Calculated properties

HSE06+D3 gives C10H9N3 (P-1, No. 2) (at 1.5 GPa) a computed band gap of 3.48 eV.